Calculated properties

MgZn2S3 (#8), Cm order by MACE-MPA-0 (machine-learned potential) → total energy with respect to the Imm2-ordered phase 3.981 meV atom⁻¹
TiWAl2Co2 (#115) by AM05 (remark: doubtful: it includes the strain energy of another functional's geometry) → total energy with respect to the Imm2-ordered phase 71.45 meV atom⁻¹
TiTaNbN3 (#12) by SCAN (remark: doubtful: it includes the strain energy of another functional's geometry) → total energy with respect to the Imm2-ordered phase 4.052 meV atom⁻¹
HfNb3N4 (C2/c) by PBEsol (remark: doubtful: it includes the strain energy of another functional's geometry) → total energy with respect to the Imm2-ordered phase -6.425 meV atom⁻¹
Ga3AsSb2 (Cm), Cm order by HSE06+D3(BJ) (remark: doubtful: it includes the strain energy of another functional's geometry) → total energy with respect to the Imm2-ordered phase -0.007 meV atom⁻¹
Al3AsSb2 (#8) by PBE (remark: doubtful: it includes the strain energy of another functional's geometry) → total energy with respect to the Imm2-ordered phase 7.890 meV atom⁻¹
B3As2Sb (Cm) by PBE+D2 (remark: doubtful: it includes the strain energy of another functional's geometry) → total energy with respect to the Imm2-ordered phase 14.04 meV atom⁻¹
SnSi2Ge3 (#8), Cm order by revPBE → total energy with respect to the Imm2-ordered phase 14.83 meV atom⁻¹
SrCaSn2O6 (#51), Pmma order with 33% unlike pairs by r²SCAN+D3(BJ) (remark: doubtful: it includes the strain energy of another functional's geometry) → total energy with respect to the Imm2-ordered phase 2.930 meV atom⁻¹
Sc2GaAl2Sb5 (#8), Cm order with 50% unlike pairs by LDA (remark: doubtful: it includes the strain energy of another functional's geometry) → total energy with respect to the Imm2-ordered phase 2.511 meV atom⁻¹
BaSrTi2O6 (#38) by rSCAN (remark: doubtful: it includes the strain energy of another functional's geometry) → total energy with respect to the Imm2-ordered phase -6.376 meV atom⁻¹
In2GaN3 (#9) by RPBE → total energy with respect to the Imm2-ordered phase -4.720 meV atom⁻¹
NaLaZr2O6 (#51), Pmma order with 33% unlike pairs by MACE-MPA-0 (machine-learned potential) → total energy with respect to the Imm2-ordered phase -25.77 meV atom⁻¹
Al3PAs2 (#9) by PBE+D3 (remark: doubtful: it includes the strain energy of another functional's geometry) → total energy with respect to the Imm2-ordered phase -0.525 meV atom⁻¹
LaLuAl2O6 (#51), Pmma order with 67% unlike pairs by HSE06 (remark: doubtful: it includes the strain energy of another functional's geometry) → total energy with respect to the Imm2-ordered phase 12.72 meV atom⁻¹
In2Ga2AlN5 (#119) by PBE → total energy with respect to the Imm2-ordered phase 2.455 meV atom⁻¹
Ga2AlP3 (#9) by revTPSS (remark: doubtful: it includes the strain energy of another functional's geometry) → total energy with respect to the Imm2-ordered phase -0.034 meV atom⁻¹
Sn2SiGeO8 (Immm) by MACE-MPA-0 (machine-learned potential) → total energy with respect to the Imm2-ordered phase 3.397 meV atom⁻¹
In2Ga2AlP5 (#22) by HSE06 (remark: doubtful: it includes the strain energy of another functional's geometry) → total energy with respect to the Imm2-ordered phase -2.460 meV atom⁻¹
HfTiVN3 (C2/c) by RPBE (remark: doubtful: it includes the strain energy of another functional's geometry) → total energy with respect to the Imm2-ordered phase 4.235 meV atom⁻¹
Al3P2As (Cc) by r²SCAN+rVV10 (remark: doubtful: it includes the strain energy of another functional's geometry) → total energy with respect to the Imm2-ordered phase -0.361 meV atom⁻¹
In2AuSb3 (Cm), P1 order by PET-OMat-S (machine-learned potential) → total energy with respect to the Imm2-ordered phase -6.927 meV atom⁻¹
MgAl2ZrO6 (#51), Pmma order with 33% unlike pairs by MACE-MPA-0 (machine-learned potential) → total energy with respect to the Imm2-ordered phase 29.98 meV atom⁻¹